Relaxed structures from a DFT study of the etch step (*O)SiF3 + HF(g) + H2O(g) → *OH + H2O(g) + SiF4(g) (HF breaking the last Si-O back bond, with H2O as the proton's relay; once the site has reacted with 2 HF) on α-quartz SiO2(10-10) with 7.6 vicinal silanols per nm²

They can include metastable forms, forms that only their symmetry keeps from distorting, and reference structures, such as a clean host or a free molecule. Many lattices were held, and may come from another functional. Learned potentials proposed many of the starting structures, and made any amorphous part.

A slab (3 F, 21 H, 69 O and 30 Si atoms), relaxed in r2SCAN+rVV10 with the first 50 atoms held:
123
Lattice="11.1211 0 0 0.9374 11.7659 0 0 0 27.5" pbc="T T F"
O 2.27 1.44 6
O 9.13 3.794 6
O 4.869 6.147 6
O 11.729 8.5 6
O 7.468 10.853 6
H 9.507 0.821 6.15
H 1.326 1.627 6.058
H 5.245 3.174 6.15
H 8.186 3.98 6.058
H 0.985 5.527 6.15
H 3.925 6.333 6.058
H 7.845 7.88 6.15
H 10.785 8.686 6.058
H 3.584 10.234 6.15
H 6.524 11.04 6.058
O 10.154 1.363 6.607
O 5.893 3.716 6.607
O 1.633 6.069 6.607
O 8.493 8.422 6.607
O 4.232 10.776 6.607
Si 2.844 0.477 7.166
Si 9.704 2.83 7.166
Si 5.443 5.183 7.166
Si 1.182 7.536 7.166
Si 8.042 9.889 7.166
O 4.239 1.069 7.729
O 11.099 3.422 7.729
O 6.838 5.776 7.729
O 2.577 8.129 7.729
O 9.437 10.482 7.729
O 1.736 0.404 8.335
O 8.596 2.757 8.335
O 4.335 5.111 8.335
O 11.195 7.464 8.335
O 6.935 9.817 8.335
O 6.589 1.14 8.897
O 2.328 3.493 8.897
O 9.188 5.846 8.897
O 4.928 8.199 8.897
O 11.788 10.553 8.897
Si 5.005 1.33 9.123
Si 0.744 3.684 9.123
Si 7.604 6.037 9.123
Si 3.343 8.39 9.123
Si 10.203 10.743 9.123
Si 8.002 1.723 9.425
Si 3.741 4.076 9.425
Si 10.601 6.429 9.425
Si 6.34 8.782 9.425
Si 2.079 11.135 9.425
O 9.013 0.485 9.649
O 4.739 2.832 9.655
O 0.482 5.186 9.653
O 7.344 7.543 9.651
O 3.086 9.9 9.652
O 4.475 0.278 10.221
O 11.327 2.62 10.221
O 7.062 4.984 10.217
O 2.78 7.355 10.225
O 9.617 9.689 10.194
O 1.001 0.147 10.842
O 7.797 2.497 10.82
O 3.583 4.891 10.81
O 10.382 7.212 10.811
O 6.093 9.545 10.824
Si 0.666 1.644 11.419
Si 7.51 3.982 11.397
Si 3.19 6.344 11.415
Si 10.002 8.674 11.388
Si 5.728 11.001 11.415
H 3.636 11.433 11.871
O 2.055 2.172 12.057
O 8.868 4.526 12.088
O 4.465 6.977 12.202
O 11.29 9.256 12.154
O 4.354 10.943 12.304
O 7.001 11.463 12.28
O 6.282 3.903 12.435
O 1.911 6.155 12.374
O 8.716 8.52 12.354
O 10.597 1.533 12.491
H 3.145 9.668 12.957
O 9.518 11.671 13.049
O 4.368 2.297 13.298
O 11.159 4.621 13.426
O 6.836 6.947 13.373
O 2.508 9.099 13.427
Si 7.041 0.169 13.46
Si 2.774 2.512 13.482
Si 9.572 4.871 13.506
Si 0.955 9.521 13.543
Si 9.976 0.549 13.629
Si 5.807 2.94 13.65
Si 5.258 7.198 13.586
Si 8.292 7.623 13.636
Si 1.503 5.27 13.672
O 6.862 1.729 13.809
O 2.555 4.064 13.85
O 9.35 6.429 13.852
O 11.94 11.094 13.896
O 5.137 8.73 14.147
O 2.135 1.633 14.666
O 8.973 3.926 14.693
O 4.707 6.185 14.743
O 11.5 8.57 14.737
H 2.352 0.702 14.777
O 7.556 11.058 14.789
O 9.711 1.308 15.014
H 9.481 2.258 14.988
O 5.922 3.767 15.036
H 8.041 4.021 14.956
O 1.691 6.162 15.007
H 3.765 6.234 14.997
H 1.245 7.034 15.043
O 8.424 8.511 14.979
H 10.562 8.608 14.984
H 8.045 9.416 14.974
H 5.457 4.629 15.068
F 4.111 10.852 15.271
Si 4.618 9.381 15.51
H 7.675 11.499 15.637
F 3.467 8.558 16.185
F 5.786 9.488 16.554

A slab (4 F, 24 H, 70 O and 30 Si atoms), relaxed in r2SCAN+rVV10 with the first 50 atoms held:
128
Lattice="11.1211 0 0 0.9374 11.7659 0 0 0 27.5" pbc="T T F"
O 2.27 1.44 6
O 9.13 3.794 6
O 4.869 6.147 6
O 11.729 8.5 6
O 7.468 10.853 6
H 9.507 0.821 6.15
H 1.326 1.627 6.058
H 5.245 3.174 6.15
H 8.186 3.98 6.058
H 0.985 5.527 6.15
H 3.925 6.333 6.058
H 7.845 7.88 6.15
H 10.785 8.686 6.058
H 3.584 10.234 6.15
H 6.524 11.04 6.058
O 10.154 1.363 6.607
O 5.893 3.716 6.607
O 1.633 6.069 6.607
O 8.493 8.422 6.607
O 4.232 10.776 6.607
Si 2.844 0.477 7.166
Si 9.704 2.83 7.166
Si 5.443 5.183 7.166
Si 1.182 7.536 7.166
Si 8.042 9.889 7.166
O 4.239 1.069 7.729
O 11.099 3.422 7.729
O 6.838 5.776 7.729
O 2.577 8.129 7.729
O 9.437 10.482 7.729
O 1.736 0.404 8.335
O 8.596 2.757 8.335
O 4.335 5.111 8.335
O 11.195 7.464 8.335
O 6.935 9.817 8.335
O 6.589 1.14 8.897
O 2.328 3.493 8.897
O 9.188 5.846 8.897
O 4.928 8.199 8.897
O 11.788 10.553 8.897
Si 5.005 1.33 9.123
Si 0.744 3.684 9.123
Si 7.604 6.037 9.123
Si 3.343 8.39 9.123
Si 10.203 10.743 9.123
Si 8.002 1.723 9.425
Si 3.741 4.076 9.425
Si 10.601 6.429 9.425
Si 6.34 8.782 9.425
Si 2.079 11.135 9.425
O 9.005 0.483 9.647
O 0.484 5.19 9.647
O 4.737 2.829 9.665
O 7.352 7.547 9.651
O 3.084 9.898 9.651
O 4.44 0.25 10.159
O 0.216 2.637 10.234
O 7.008 4.979 10.186
O 2.793 7.357 10.243
O 9.722 9.708 10.269
O 0.939 0.146 10.829
O 7.791 2.505 10.813
O 3.546 4.876 10.813
O 10.405 7.214 10.821
O 6.094 9.528 10.834
Si 0.604 1.629 11.432
Si 7.441 3.981 11.375
Si 3.186 6.329 11.434
Si 10.185 8.692 11.437
Si 5.75 11.012 11.357
H 3.783 11.73 11.977
O 1.989 2.067 12.149
O 8.76 4.595 12.066
O 11.572 9.155 12.146
O 7.049 11.549 12.125
O 4.482 6.92 12.206
O 4.363 10.99 12.22
O 10.465 1.552 12.429
O 6.216 3.849 12.409
O 1.942 6.177 12.448
O 8.982 8.637 12.518
H 3.343 9.953 12.867
O 11.099 4.55 13.206
O 6.92 7.073 13.15
O 9.496 11.598 13.165
O 4.316 2.278 13.323
Si 6.996 0.108 13.435
Si 9.54 4.849 13.455
Si 5.354 7.281 13.508
O 2.778 9.431 13.509
Si 1.13 9.629 13.538
Si 9.946 0.578 13.629
Si 2.722 2.465 13.56
Si 5.779 2.883 13.639
Si 8.367 7.641 13.62
Si 1.397 5.218 13.65
O 6.821 1.665 13.798
O 11.996 11.187 13.788
O 2.454 4.021 13.88
O 9.343 6.398 13.896
O 5.118 8.738 14.123
O 8.973 3.888 14.643
O 5.038 6.189 14.741
O 11.663 8.701 14.738
O 7.409 10.916 14.659
O 2.168 1.563 14.762
H 6.442 10.91 14.802
H 2.533 0.68 14.931
H 8.037 3.937 14.904
H 7.958 9.418 14.942
F 4.532 10.924 14.87
O 9.766 1.333 15.021
H 9.517 2.277 15.007
O 5.949 3.718 15.016
H 5.534 4.606 14.994
O 1.253 6.024 15.024
H 1.008 6.965 14.971
O 8.194 8.449 15.04
H 4.172 6.425 15.141
Si 3.922 9.388 15.186
F 3.254 7.875 15.463
H 0.876 9 15.599
F 2.623 10.075 15.935
H 7.292 7.864 16.025
H 6.051 6.806 16.063
O 6.533 7.461 16.636
F 4.875 9.281 16.583
H 5.852 8.222 16.736

A slab (4 F, 24 H, 70 O and 30 Si atoms), relaxed in r2SCAN+rVV10 with the first 50 atoms held:
128
Lattice="11.1211 0 0 0.9374 11.7659 0 0 0 27.5" pbc="T T F"
O 2.27 1.44 6
O 9.13 3.794 6
O 4.869 6.147 6
O 11.729 8.5 6
O 7.468 10.853 6
H 9.507 0.821 6.15
H 1.326 1.627 6.058
H 5.245 3.174 6.15
H 8.186 3.98 6.058
H 0.985 5.527 6.15
H 3.925 6.333 6.058
H 7.845 7.88 6.15
H 10.785 8.686 6.058
H 3.584 10.234 6.15
H 6.524 11.04 6.058
O 10.154 1.363 6.607
O 5.893 3.716 6.607
O 1.633 6.069 6.607
O 8.493 8.422 6.607
O 4.232 10.776 6.607
Si 2.844 0.477 7.166
Si 9.704 2.83 7.166
Si 5.443 5.183 7.166
Si 1.182 7.536 7.166
Si 8.042 9.889 7.166
O 4.239 1.069 7.729
O 11.099 3.422 7.729
O 6.838 5.776 7.729
O 2.577 8.129 7.729
O 9.437 10.482 7.729
O 1.736 0.404 8.335
O 8.596 2.757 8.335
O 4.335 5.111 8.335
O 11.195 7.464 8.335
O 6.935 9.817 8.335
O 6.589 1.14 8.897
O 2.328 3.493 8.897
O 9.188 5.846 8.897
O 4.928 8.199 8.897
O 11.788 10.553 8.897
Si 5.005 1.33 9.123
Si 0.744 3.684 9.123
Si 7.604 6.037 9.123
Si 3.343 8.39 9.123
Si 10.203 10.743 9.123
Si 8.002 1.723 9.425
Si 3.741 4.076 9.425
Si 10.601 6.429 9.425
Si 6.34 8.782 9.425
Si 2.079 11.135 9.425
O 9.007 0.483 9.648
O 0.485 5.187 9.648
O 7.348 7.545 9.649
O 3.086 9.901 9.643
O 4.736 2.83 9.665
O 4.426 0.263 10.178
O 11.323 2.621 10.219
O 7.024 4.984 10.199
O 2.785 7.367 10.243
O 9.696 9.698 10.242
O 0.978 0.14 10.841
O 7.779 2.499 10.815
O 3.599 4.917 10.812
O 10.419 7.204 10.818
O 6.109 9.537 10.825
Si 0.601 1.627 11.428
Si 7.453 3.978 11.386
Si 3.195 6.36 11.439
Si 10.108 8.671 11.419
Si 5.675 10.991 11.37
H 3.568 11.417 11.796
O 1.969 2.124 12.124
O 8.79 4.559 12.075
O 4.437 7.078 12.246
O 11.463 9.17 12.172
O 4.26 10.849 12.176
O 6.91 11.529 12.233
O 10.461 1.498 12.418
O 6.222 3.879 12.42
O 1.94 6.177 12.429
O 8.82 8.541 12.384
H 3.178 9.802 13.048
O 9.424 11.589 13.134
O 4.311 2.279 13.312
O 11.11 4.593 13.294
O 6.833 7.092 13.417
Si 6.937 0.124 13.47
Si 2.715 2.479 13.533
Si 9.536 4.865 13.476
Si 9.879 0.556 13.617
Si 5.764 2.905 13.64
Si 5.239 7.195 13.637
Si 0.955 9.56 13.628
Si 1.435 5.237 13.664
Si 8.345 7.67 13.666
O 2.614 9.316 13.706
O 6.816 1.695 13.784
O 11.877 11.129 13.849
O 2.489 4.039 13.856
O 9.326 6.414 13.867
O 5.076 8.625 14.499
O 2.114 1.613 14.737
O 8.955 3.917 14.667
O 4.708 6.042 14.672
O 11.476 8.587 14.769
F 4.262 10.908 14.794
O 7.411 10.983 14.754
H 2.386 0.696 14.883
H 8.022 3.989 14.932
O 9.68 1.344 14.987
H 9.444 2.292 14.966
O 5.921 3.723 15.028
H 5.438 4.575 15.042
O 1.472 6.049 15.047
H 3.821 6.202 15.047
O 8.565 8.57 14.989
H 10.541 8.663 15.036
H 8.148 9.46 15.019
H 6.466 11.005 14.968
H 1.116 6.955 15.101
H 5.636 8.38 15.331
Si 3.59 9.573 15.502
F 3.082 8.062 15.827
F 2.299 10.345 16.056
O 6.263 7.685 16.627
H 5.784 6.857 16.758
F 4.591 9.682 16.788
H 5.867 8.302 17.261

A slab (4 F, 24 H, 70 O and 30 Si atoms), relaxed in r2SCAN+rVV10 with the first 50 atoms held:
128
Lattice="11.1211 0 0 0.9374 11.7659 0 0 0 27.5" pbc="T T F"
O 2.27 1.44 6
O 9.13 3.794 6
O 4.869 6.147 6
O 11.729 8.5 6
O 7.468 10.853 6
H 9.507 0.821 6.15
H 1.326 1.627 6.058
H 5.245 3.174 6.15
H 8.186 3.98 6.058
H 0.985 5.527 6.15
H 3.925 6.333 6.058
H 7.845 7.88 6.15
H 10.785 8.686 6.058
H 3.584 10.234 6.15
H 6.524 11.04 6.058
O 10.154 1.363 6.607
O 5.893 3.716 6.607
O 1.633 6.069 6.607
O 8.493 8.422 6.607
O 4.232 10.776 6.607
Si 2.844 0.477 7.166
Si 9.704 2.83 7.166
Si 5.443 5.183 7.166
Si 1.182 7.536 7.166
Si 8.042 9.889 7.166
O 4.239 1.069 7.729
O 11.099 3.422 7.729
O 6.838 5.776 7.729
O 2.577 8.129 7.729
O 9.437 10.482 7.729
O 1.736 0.404 8.335
O 8.596 2.757 8.335
O 4.335 5.111 8.335
O 11.195 7.464 8.335
O 6.935 9.817 8.335
O 6.589 1.14 8.897
O 2.328 3.493 8.897
O 9.188 5.846 8.897
O 4.928 8.199 8.897
O 11.788 10.553 8.897
Si 5.005 1.33 9.123
Si 0.744 3.684 9.123
Si 7.604 6.037 9.123
Si 3.343 8.39 9.123
Si 10.203 10.743 9.123
Si 8.002 1.723 9.425
Si 3.741 4.076 9.425
Si 10.601 6.429 9.425
Si 6.34 8.782 9.425
Si 2.079 11.135 9.425
O 9.01 0.484 9.649
O 0.484 5.188 9.648
O 3.089 9.902 9.641
O 4.736 2.83 9.661
O 7.348 7.544 9.658
O 4.466 0.274 10.214
O 0.214 2.61 10.206
O 6.988 4.976 10.171
O 9.657 9.678 10.201
O 2.825 7.378 10.282
O 1.016 0.147 10.843
O 7.75 2.491 10.813
O 3.588 4.909 10.815
O 10.417 7.201 10.819
O 6.092 9.538 10.826
Si 0.705 1.659 11.41
Si 7.434 3.981 11.358
Si 10.169 8.696 11.371
Si 5.7 10.991 11.404
Si 3.234 6.352 11.474
H 3.593 11.438 11.794
O 2.111 2.169 12.017
O 8.792 4.573 11.979
O 11.582 9.256 11.955
O 4.285 10.912 12.236
O 4.516 6.996 12.274
O 6.925 11.45 12.319
O 6.24 3.91 12.435
O 10.648 1.572 12.489
O 2.01 6.193 12.514
O 8.986 8.619 12.464
O 9.533 11.736 12.824
H 3.248 9.885 13.016
O 11.14 4.518 13.057
Si 7.096 0.152 13.388
O 4.367 2.304 13.365
Si 9.589 4.812 13.36
O 6.927 7.235 13.375
Si 9.943 0.569 13.549
Si 2.763 2.462 13.493
Si 0.974 9.546 13.469
Si 1.395 5.174 13.638
Si 5.342 7.216 13.64
O 2.631 9.34 13.587
O 6.865 1.696 13.744
Si 5.827 2.919 13.66
Si 8.472 7.661 13.663
O 9.364 6.345 13.808
O 11.844 11.075 13.833
O 2.464 3.994 13.884
O 11.43 8.439 14.433
O 4.996 8.691 14.359
O 9.035 3.846 14.55
O 2.112 1.491 14.588
O 7.968 10.991 14.722
H 2.447 0.605 14.793
O 4.986 6.082 14.754
O 9.632 1.265 14.949
H 9.44 2.223 14.934
H 8.125 3.963 14.875
H 8.496 9.468 14.925
O 1.091 5.862 15.048
H 0.949 6.821 15.05
O 8.675 8.496 15.045
H 10.646 8.639 14.971
H 5.734 9.021 14.971
O 6.05 3.705 15.054
H 5.638 4.595 15.092
F 4.031 10.742 15.13
H 4.161 6.284 15.231
F 2.955 7.663 15.294
H 7.218 10.955 15.337
Si 3.375 9.249 15.388
F 1.988 9.794 15.996
O 6.539 9.529 16.306
H 7.245 8.906 16.523
F 4.155 9.017 16.815
H 5.785 9.392 16.91

A slab (4 F, 24 H, 70 O and 30 Si atoms), relaxed in r2SCAN+rVV10 with the first 50 atoms held:
128
Lattice="11.1211 0 0 0.9374 11.7659 0 0 0 27.5" pbc="T T F"
O 2.27 1.44 6
O 9.13 3.794 6
O 4.869 6.147 6
O 11.729 8.5 6
O 7.468 10.853 6
H 9.507 0.821 6.15
H 1.326 1.627 6.058
H 5.245 3.174 6.15
H 8.186 3.98 6.058
H 0.985 5.527 6.15
H 3.925 6.333 6.058
H 7.845 7.88 6.15
H 10.785 8.686 6.058
H 3.584 10.234 6.15
H 6.524 11.04 6.058
O 10.154 1.363 6.607
O 5.893 3.716 6.607
O 1.633 6.069 6.607
O 8.493 8.422 6.607
O 4.232 10.776 6.607
Si 2.844 0.477 7.166
Si 9.704 2.83 7.166
Si 5.443 5.183 7.166
Si 1.182 7.536 7.166
Si 8.042 9.889 7.166
O 4.239 1.069 7.729
O 11.099 3.422 7.729
O 6.838 5.776 7.729
O 2.577 8.129 7.729
O 9.437 10.482 7.729
O 1.736 0.404 8.335
O 8.596 2.757 8.335
O 4.335 5.111 8.335
O 11.195 7.464 8.335
O 6.935 9.817 8.335
O 6.589 1.14 8.897
O 2.328 3.493 8.897
O 9.188 5.846 8.897
O 4.928 8.199 8.897
O 11.788 10.553 8.897
Si 5.005 1.33 9.123
Si 0.744 3.684 9.123
Si 7.604 6.037 9.123
Si 3.343 8.39 9.123
Si 10.203 10.743 9.123
Si 8.002 1.723 9.425
Si 3.741 4.076 9.425
Si 10.601 6.429 9.425
Si 6.34 8.782 9.425
Si 2.079 11.135 9.425
O 9.013 0.484 9.649
O 4.742 2.834 9.651
O 0.481 5.186 9.655
O 7.344 7.543 9.656
O 3.084 9.899 9.655
O 4.474 0.275 10.217
O 11.321 2.617 10.213
O 7.062 4.98 10.212
O 2.781 7.35 10.223
O 9.619 9.69 10.2
O 1.008 0.149 10.842
O 7.809 2.496 10.822
O 3.578 4.88 10.811
O 10.381 7.209 10.814
O 6.097 9.558 10.822
Si 0.673 1.649 11.411
Si 7.524 3.983 11.391
Si 3.217 6.343 11.411
Si 10.017 8.675 11.388
Si 5.728 11.013 11.428
H 3.614 11.377 11.839
O 2.055 2.196 12.044
O 8.887 4.537 12.065
O 4.527 6.957 12.143
O 11.32 9.252 12.135
O 4.361 10.996 12.329
O 7.003 11.507 12.279
O 6.313 3.896 12.443
O 1.965 6.155 12.406
O 8.755 8.531 12.39
O 10.609 1.539 12.487
O 9.541 11.69 13.061
H 3.256 9.612 13.187
O 4.378 2.309 13.263
O 6.888 6.858 13.347
O 11.187 4.593 13.38
Si 7.061 0.171 13.466
Si 2.787 2.508 13.465
Si 9.605 4.855 13.479
Si 5.316 7.248 13.52
O 2.513 9.048 13.463
Si 0.981 9.518 13.524
Si 10.008 0.553 13.631
Si 8.312 7.578 13.622
Si 5.81 2.944 13.651
Si 1.519 5.254 13.679
O 6.841 1.717 13.858
O 2.561 4.043 13.896
O 9.401 6.414 13.853
O 5.252 8.827 13.888
O 11.983 11.095 13.874
H 2.257 0.623 14.581
O 2.187 1.58 14.641
O 8.999 3.91 14.666
O 4.746 6.299 14.729
O 11.491 8.593 14.731
H 5.364 9.041 14.829
O 7.755 10.998 14.788
H 8.068 4.011 14.924
H 8.2 9.448 14.854
O 9.8 1.308 15.026
H 9.53 2.245 15.003
O 5.885 3.797 15.025
H 5.444 4.673 15.019
O 1.623 6.145 15.023
H 3.814 6.396 14.989
H 1.185 7.019 15.015
O 8.37 8.477 14.984
H 10.551 8.633 14.964
H 6.938 11.031 15.301
F 3.634 10.726 15.677
H 6.954 8.792 16.304
F 3.093 8.341 16.451
O 6.173 9.347 16.479
Si 3.024 9.853 16.827
F 1.558 10.29 17.103
H 5.986 9.277 17.421
F 3.886 10.075 18.118

A slab (4 F, 24 H, 70 O and 30 Si atoms), relaxed in r2SCAN+rVV10 with the first 50 atoms held:
128
Lattice="11.1211 0 0 0.9374 11.7659 0 0 0 27.5" pbc="T T F"
O 2.27 1.44 6
O 9.13 3.794 6
O 4.869 6.147 6
O 11.729 8.5 6
O 7.468 10.853 6
H 9.507 0.821 6.15
H 1.326 1.627 6.058
H 5.245 3.174 6.15
H 8.186 3.98 6.058
H 0.985 5.527 6.15
H 3.925 6.333 6.058
H 7.845 7.88 6.15
H 10.785 8.686 6.058
H 3.584 10.234 6.15
H 6.524 11.04 6.058
O 10.154 1.363 6.607
O 5.893 3.716 6.607
O 1.633 6.069 6.607
O 8.493 8.422 6.607
O 4.232 10.776 6.607
Si 2.844 0.477 7.166
Si 9.704 2.83 7.166
Si 5.443 5.183 7.166
Si 1.182 7.536 7.166
Si 8.042 9.889 7.166
O 4.239 1.069 7.729
O 11.099 3.422 7.729
O 6.838 5.776 7.729
O 2.577 8.129 7.729
O 9.437 10.482 7.729
O 1.736 0.404 8.335
O 8.596 2.757 8.335
O 4.335 5.111 8.335
O 11.195 7.464 8.335
O 6.935 9.817 8.335
O 6.589 1.14 8.897
O 2.328 3.493 8.897
O 9.188 5.846 8.897
O 4.928 8.199 8.897
O 11.788 10.553 8.897
Si 5.005 1.33 9.123
Si 0.744 3.684 9.123
Si 7.604 6.037 9.123
Si 3.343 8.39 9.123
Si 10.203 10.743 9.123
Si 8.002 1.723 9.425
Si 3.741 4.076 9.425
Si 10.601 6.429 9.425
Si 6.34 8.782 9.425
Si 2.079 11.135 9.425
O 0.483 5.188 9.649
O 9.013 0.485 9.65
O 4.739 2.831 9.658
O 7.348 7.543 9.654
O 3.086 9.9 9.651
O 4.487 0.274 10.22
O 0.209 2.616 10.212
O 7.02 4.976 10.201
O 2.806 7.354 10.242
O 9.629 9.687 10.196
O 1.011 0.155 10.839
O 7.76 2.48 10.821
O 3.569 4.883 10.817
O 10.399 7.212 10.815
O 6.109 9.547 10.826
Si 0.688 1.658 11.415
Si 7.535 3.986 11.367
Si 3.308 6.368 11.426
Si 10.111 8.7 11.373
Si 5.766 11.009 11.414
O 8.958 4.548 11.872
H 3.69 11.488 11.88
O 2.079 2.181 12.049
O 11.466 9.276 12.023
O 4.684 6.961 12.052
O 4.399 10.986 12.317
O 7.051 11.467 12.262
O 10.617 1.564 12.488
O 8.91 8.602 12.45
O 6.446 3.915 12.555
O 2.164 6.269 12.555
H 3.308 9.741 12.912
O 11.321 4.577 12.964
O 9.569 11.669 13.017
O 4.415 2.346 13.191
Si 9.758 4.81 13.245
O 7.012 6.937 13.245
O 2.658 9.156 13.35
Si 1.105 9.547 13.431
Si 7.095 0.113 13.463
Si 2.824 2.506 13.465
Si 5.419 7.149 13.481
Si 10.029 0.538 13.602
Si 1.532 5.24 13.633
Si 8.46 7.548 13.588
Si 5.849 2.899 13.668
O 9.515 6.341 13.725
O 0.903 11.102 13.811
O 6.847 1.649 13.896
O 2.552 4.027 13.923
O 5.276 8.683 14.043
O 9.234 3.815 14.418
O 2.279 1.547 14.635
O 4.783 6.241 14.636
O 11.608 8.595 14.611
H 2.558 0.627 14.698
H 4.995 5.298 14.787
H 10.678 8.722 14.85
O 7.697 10.91 14.755
H 9.605 2.221 14.933
H 1.069 6.971 14.94
O 9.77 1.259 15.009
O 1.134 5.995 15.009
O 8.589 8.319 15.029
O 5.652 3.715 15.063
H 8.699 4.205 15.148
H 8.204 9.222 15.068
F 4.443 10.818 15.257
Si 4.78 9.285 15.436
H 6.42 3.98 15.594
H 7.558 11.364 15.593
F 3.54 8.593 16.086
H 10.509 6.114 16.259
H 9.382 7.195 16.28
F 7.92 4.857 16.357
F 5.952 9.236 16.489
H 8.706 5.525 16.582
O 9.701 6.388 16.733

A slab (4 F, 24 H, 70 O and 30 Si atoms), relaxed in r2SCAN+rVV10 with the first 50 atoms held:
128
Lattice="11.1211 0 0 0.9374 11.7659 0 0 0 27.5" pbc="T T F"
O 2.27 1.44 6
O 9.13 3.794 6
O 4.869 6.147 6
O 11.729 8.5 6
O 7.468 10.853 6
H 9.507 0.821 6.15
H 1.326 1.627 6.058
H 5.245 3.174 6.15
H 8.186 3.98 6.058
H 0.985 5.527 6.15
H 3.925 6.333 6.058
H 7.845 7.88 6.15
H 10.785 8.686 6.058
H 3.584 10.234 6.15
H 6.524 11.04 6.058
O 10.154 1.363 6.607
O 5.893 3.716 6.607
O 1.633 6.069 6.607
O 8.493 8.422 6.607
O 4.232 10.776 6.607
Si 2.844 0.477 7.166
Si 9.704 2.83 7.166
Si 5.443 5.183 7.166
Si 1.182 7.536 7.166
Si 8.042 9.889 7.166
O 4.239 1.069 7.729
O 11.099 3.422 7.729
O 6.838 5.776 7.729
O 2.577 8.129 7.729
O 9.437 10.482 7.729
O 1.736 0.404 8.335
O 8.596 2.757 8.335
O 4.335 5.111 8.335
O 11.195 7.464 8.335
O 6.935 9.817 8.335
O 6.589 1.14 8.897
O 2.328 3.493 8.897
O 9.188 5.846 8.897
O 4.928 8.199 8.897
O 11.788 10.553 8.897
Si 5.005 1.33 9.123
Si 0.744 3.684 9.123
Si 7.604 6.037 9.123
Si 3.343 8.39 9.123
Si 10.203 10.743 9.123
Si 8.002 1.723 9.425
Si 3.741 4.076 9.425
Si 10.601 6.429 9.425
Si 6.34 8.782 9.425
Si 2.079 11.135 9.425
O 9.012 0.484 9.651
O 4.738 2.831 9.654
O 0.485 5.188 9.652
O 7.347 7.544 9.652
O 3.084 9.899 9.653
O 4.484 0.273 10.22
O 11.314 2.616 10.204
O 7.04 4.984 10.214
O 2.806 7.355 10.238
O 9.622 9.686 10.194
O 1.004 0.154 10.84
O 7.77 2.492 10.819
O 3.588 4.888 10.815
O 10.4 7.211 10.814
O 6.088 9.538 10.826
Si 0.664 1.656 11.409
Si 7.518 3.985 11.392
Si 3.275 6.359 11.42
Si 10.074 8.691 11.377
Si 5.745 11.001 11.414
H 3.663 11.469 11.876
O 2.048 2.201 12.035
O 8.922 4.54 11.97
O 4.607 6.973 12.13
O 11.411 9.277 12.059
O 4.372 10.966 12.309
O 7.031 11.429 12.272
O 8.848 8.56 12.422
O 10.591 1.555 12.476
O 6.375 3.923 12.523
O 2.07 6.23 12.478
H 3.261 9.722 12.936
O 9.547 11.658 13.021
O 4.399 2.296 13.143
O 11.248 4.572 13.154
O 6.96 6.946 13.342
Si 2.823 2.507 13.439
Si 9.67 4.816 13.373
O 2.61 9.145 13.383
Si 7.07 0.127 13.456
Si 5.379 7.197 13.525
Si 1.057 9.556 13.459
Si 9.996 0.549 13.606
Si 1.523 5.235 13.635
Si 8.424 7.573 13.631
Si 5.813 2.909 13.665
O 6.835 1.665 13.841
O 9.477 6.37 13.802
O 11.994 11.113 13.836
O 2.58 4.046 13.877
O 5.25 8.733 14.078
O 9.087 3.857 14.539
O 2.238 1.588 14.621
O 11.565 8.597 14.638
H 2.506 0.669 14.718
O 4.824 6.196 14.687
O 7.655 10.958 14.774
H 9.486 2.233 14.949
H 1.137 7.025 14.904
H 10.625 8.709 14.854
O 9.73 1.284 15.001
O 1.4 6.084 15.016
H 3.913 6.284 15
O 8.584 8.416 15.022
H 8.199 9.323 15.034
O 5.712 3.625 15.094
H 5.44 4.558 15.118
H 8.588 4.279 15.284
F 4.327 10.842 15.304
Si 4.775 9.344 15.476
H 7.648 11.431 15.614
F 3.593 8.538 16.121
H 10.739 6.351 16.43
H 9.6 7.406 16.38
F 8.043 5.147 16.51
F 5.953 9.348 16.515
H 8.822 5.718 16.736
O 9.94 6.652 16.89
